Simulation summary

* GB diffusion of Pd in the Σ5 (310)[001] symmetric tilt GB of fcc Au: GGA-PBEsol (remark: the same calculation in r2SCAN missed its lab check; may depend on the cell's width) activation energy for migration of the Pd interstitial or interstitialcy along [001] 0.52 eV, activation energy for migration of the Pd interstitial or interstitialcy along [1-30] 0.52 eV
* F dopant at the O site of amorphous In-Ga-O with cation ratio In:Ga = 3:1, O site with d(O–Ga) = 1.97 Å and d(O–In) = 2.12, 2.19, 2.32 Å in the defect-free cell, εF at CBM, μ = ½E(F2) and ½E(O2): HSE06 (remark: a learned potential made the glass; not checked against measurements; one site in one model) formation energy of the defect in the +1 charge state -1.60 eV, formation energy of the defect in the -1 charge state 0.82 eV
* lone Cu ad-atom on Ir(100): transition-state theory on r2SCAN+rVV10 (remark: this method missed its lab check on barriers) single-path hopping rate in the most favourable direction at 25 °C 2.2 s⁻¹, single-path hopping rate in the most favourable direction at 100 °C 630 s⁻¹, single-path hopping rate in the most favourable direction at 250 °C 390000 s⁻¹, single-path hopping rate in the most favourable direction at 400 °C 1.4e+07 s⁻¹
* bare Cu(111), reaction RuO4 → RuO3* + O* at a full inhibitor layer of butanethiol (bound by BuSH → C4H9S* + ½ H2; 6.1 per nm²), 1.48 nm² cell: rev-vdW-DF2//r2SCAN+rVV10 (remark: not checked against measurements; includes a rearrangement of the surface; the inhibitors move aside, over an unknown barrier) adsorbed-product state energy with respect to the isolated reactants -1.14 eV
* La4Al5Br2 (Cmmm), r2SCAN structure, axes c < a < b: GGA-PBEsol a-axis ρ₀λ figure of merit in the constant-mean-free-path approximation 58.3 ×10⁻¹⁶ Ω m², ρ₀λ product along b (constant mean free path approximation) 58.1 ×10⁻¹⁶ Ω m², ρλ along the c axis at constant λ 31.1 ×10⁻¹⁶ Ω m², resistivity scaling figure of merit ρλ (constant-λ approximation, from orientation-averaged σ) 45.1 ×10⁻¹⁶ Ω m²
* N dangling bond (backed by two Ga and one Al) with O in place of the N near the interface of SiO2 on the polar faces of Al0.25Ga0.75N, 1.1 Å from the SiO2/N-face Al0.25Ga0.75N(000-1) interface (interface 2), on the Al0.25Ga0.75N side: HSE06 (remark: one site in one model) net spin polarization N↑ − N↓ in charge state 0 0.00 μB, shortest bond length of the O atom, to Al, charge state 0 1.8 Å, q_IAO(O), charge state 0 -0.78 e
* amorphous InGaZnO4 cooled from the melt at 3 K/ps, O atom (bonded to 2 In and 2 Zn at 1.97 to 2.16 Å), melt-quench model no. 4, without defects: r²SCAN (remark: such values missed their lab check; a learned potential made the glass) ¹⁷O C_Q -1.45 MHz, EFG tensor asymmetry 0.13
* nitrogen vacancy near the Al2O3/GaN(0001) interface, 6.2 Å inside GaN from its N-polar (000-1) interface with Al2O3 (interface 2), bonded to 4 Ga: HSE06 (remark: one site in one model; this method missed its lab check) +3/+1 trap level above the GaN valence band edge 0.39 eV, distance below the GaN CBM of the Fermi level at which charge states +3 and +1 have equal formation energy 2.82 eV, thermodynamic charge-state transition energy (+3/+1) measured from the valence band top of amorphous Al2O3 1.89 eV, (+3/+1) charge transition level below the CBM of amorphous Al2O3 3.55 eV, +1/0 trap level above the GaN valence band edge 3.01 eV, distance below the GaN CBM of the Fermi level at which charge states +1 and 0 have equal formation energy 0.20 eV